We ran r2SCAN on CuPt3Y4 (Pmm2) and found that its formation enthalpy is -1.09 eV/atom.

We ran r²SCAN+rVV10 on C28H34N8O4Se2 (P-1) and found that its mean Bader atomic volume of carbon is 8.3 Å³, its mean Bader atomic volume of hydrogen is 6.2 Å³, its mean Bader atomic volume of oxygen is 17.4 Å³, its mean Bader atomic volume of nitrogen is 13.5 Å³ and its mean Bader atomic volume of selenium is 26.2 Å³.